thermal ALD of Mo on Mo(110) from MoOCl4, then Si2H6, doses: 10 Pa for 2 s then 100 Pa for 10 s, with 5 s purges | a mean-field microkinetic model on optB88-vdW//rev-vdW-DF2 (worse than guessing on published processes) (remark: this model missed its lab check; some by-products' volatility is assumed; saturation is unsure, as dense layers rebuild the surface; no growth of Mo, with solid SiO2 favoured; that may be false, as this functional puts deposition too far uphill) | net number of Mo atoms deposited per unit area per cycle at 100 °C: 0.00 atoms/nm² | net number of Mo atoms deposited per unit area per cycle at 200 °C: 0.00 atoms/nm² | net number of Mo atoms deposited per unit area per cycle at 300 °C: 0.00 atoms/nm² | net number of Mo atoms deposited per unit area per cycle at 400 °C: 0.00 atoms/nm²
thermal ABC-type ALD of Mo$_3$Si (A = MoF$_6$, B = SiCl$_4$, C = H$_2$) on Si-terminated Mo$_3$Si(110), doses: 10 Pa for 2 s then 100 Pa for 10 s then 100 Pa for 10 s, with 5 s purges | a mean-field microkinetic model on optB88-vdW//rev-vdW-DF2 (worse than guessing on published processes) (remark: this model missed its lab check; saturation is unsure, as dense layers rebuild the surface; no growth of Mo3Si; that may be false, as this functional puts deposition too far uphill; not yet steady) | net number of Mo atoms deposited per unit area per cycle at 100 °C: 0.00 atoms/nm² | net number of Si atoms deposited per unit area per cycle at 100 °C: -0.016 atoms/nm²
thermal ALD, film: MoSi$_2$, starting surface: tetragonal MoSi$_2$(112), Si-terminated, pulse sequence: MoOCl$_4$, SiH$_3$CH$_3$, doses: 10 Pa for 2 s then 100 Pa for 10 s, with 5 s purges | a mean-field microkinetic model on optB88-vdW//rev-vdW-DF2 (worse than guessing on published processes) (remark: this model missed its lab check; some by-products' volatility is assumed; saturation is unsure, as dense layers rebuild the surface; no growth of MoSi2, with solid SiO2 favoured; that may be false, as this functional puts deposition too far uphill; not yet steady) | net number of Mo atoms deposited per unit area per cycle at 400 °C: 0.00 atoms/nm² | net number of Si atoms deposited per unit area per cycle at 400 °C: 0.011 atoms/nm²